Simulation summary

Q: What does LAK on r2SCAN geometries give for an O atom (neighbours Ga at 1.82 Å (which has 4 O), Ga at 1.88 Å (4 O), In at 2.22 Å (4 O); 4.44 Å from the defect) at interstitial H (charge 0; as a hydroxyl; nearest metals Ga at 2.4 Å, Zn at 2.6 Å, In at 2.7 Å, Ga at 3.2 Å and Zn at 3.2 Å) in amorphous InGaZnO4 of low density (4.75 g/cm³) (remark: a learned potential made the glass; it may ionize in a larger cell)?
A: The s-like net spin within the atom's PAW radius is 0.008 electrons and the spin-up minus spin-down p occupancy of the atom's PAW sphere is 0.032 electrons.